Computed values

r2SCAN predicts that a Zn atom (bonded to 4 O; 2.50 Å from the defect) at interstitial H (charge +1; as a hydroxyl; nearest metals Zn at 2.3 Å, Zn at 2.5 Å, Zn at 2.5 Å, In at 2.6 Å and Zn at 2.7 Å) in amorphous In-Zn oxide (In:Zn = 1:2) (remark: not checked against measurements; a learned potential made the glass; without the cell's charged background, about 0.2 eV higher per unit of positive charge; with the core hole its sign may differ) has an initial-state Zn 1s binding-energy shift (relative to its element's mean in the defect-free film) of 0.16 eV and an initial-state Zn 1s binding-energy shift (relative to the same atom without the defect) of -0.24 eV.

r2SCAN on r2SCAN+rVV10 geometries gives a C atom (bonded to 3 H and Al) of intact adsorbed AlMe2Cl on bare monoclinic ZrO2(-111) (coverage 0.75 per nm²) a Bader charge of C (ground state) of -0.75 e, a Bader charge of C (with the core hole, counting its charge) of -1.36 e and an adsorbate's gain of Bader electrons with the core hole (which overstates the charge transfer) of 0.11.

DD-r2SCAN + one-dimensional multiphonon theory with HSE06 coupling predicts that a complex of antisite C on the Si sublattice and F at the C position in 4H-silicon carbide (on the hexagonal site of Si and the quasi-cubic site of C, net spin 0 μB at charge +1 and 1 μB at charge 0) (remark: may be a broken-symmetry spin state; the carrier changes its orbital on the way; one vibration describes it poorly; from an extrapolated curve; such values missed their lab check badly, and real capture can be far faster) has a direct multiphonon capture cross-section at 300 K (hole capture at charge 0) of 1.3e-19 cm².

r2SCAN gives an O atom (bonded to 1 In and 3 Zn; 3.05 Å from the defect) at interstitial H (charge -1; as H on metal; nearest metals Zn at 1.6 Å, In at 2.0 Å, In at 2.7 Å, Zn at 2.7 Å and Zn at 2.8 Å) in amorphous oxide of In and Zn in the atomic ratio 1:1 (remark: not checked against measurements; a learned potential made the glass; usually not the lowest form at this charge; includes a lasting rearrangement of the glass; without the cell's charged background, about 0.2 eV higher per unit of positive charge; with the core hole its sign may differ) an initial-state O 1s binding-energy shift (relative to its element's mean in the defect-free film) of -0.28 eV and an initial-state O 1s binding-energy shift (relative to the same atom without the defect) of 0.03 eV.

HSE06 predicts that Hg on Hf's site in monoclinic HfO2 (P21/c) (charge -3, spin 1/2, about C1 symmetry, nucleus: O with 2 Hf at 1.93 to 2.01 Å and 1 Hg at 2.28 Å, 2.28 Å from the atom with the most spin) (remark: this charge is never the stable one) has an isotropic ¹⁷O hyperfine coupling a of -78.8 MHz, an axial ¹⁷O hyperfine coupling b (A∥ = a + 2b) of -6.68 MHz, a quadrupole coupling eQVzz/h of ¹⁷O of -0.53 MHz, a field-gradient asymmetry η of 0.28, a net spin on the atom (in its Voronoi cell) of 0.057 electrons and a net s spin on the atom (in its PAW sphere) of 0.009 electrons.

r2SCAN ΔSCF on r2SCAN+rVV10 geometries gives a surface Ge atom (bonded to 3 Ge, and to Cl of the adsorbate; 0.5 Å below the adsorbate-free surface's top heavy atom) beside the adsorbed product of the step AlCl3 → AlCl2* + Cl* on Ge(100)-p(2×2) (clean, buckled dimers) (coverage 0.78 per nm²) (remark: its lab check passed, but had no case like this; a 3p hole stands in for the 3d one; the product may have lower forms) a core-level Ge 3d5/2 binding energy (from the vacuum level of the adsorbate-free surface, calibrated to one measured line) of 34.33 eV, a core-level Ge 3d5/2 binding-energy shift (relative to the substrate's own line) of 0.53 eV, an initial-state part of the Ge 3d5/2 shift (relative to the substrate's own line) of 0.34 eV and a final-state (screening) part of the Ge 3d5/2 shift (relative to the substrate's own line) of 0.19 eV.

r2SCAN on r2SCAN+rVV10 geometries gives an O atom (bonded to 2 O) of intact adsorbed O3 on clean GaN(10-10) surface (coverage 1.01 per nm²) (remark: at best metastable, as a reacted form is lower) a Bader charge of O (ground state) of -0.08 e.

PBEsol gives adsorbed N* on the (111) facet of cubic aluminum (Fm-3m, cubic) (unreconstructed, with the B step (close-packed, with a triangular microfacet), on the vicinal (332) surface with terraces 13.1 Å wide, one N per 8.5 Å of step, with N at the step, in an fcc hollow, bonded to 2 Al of the step's edge and 1 Al of the terrace) (remark: not checked against measurements) an energy relative to its best terrace site of -0.08 eV.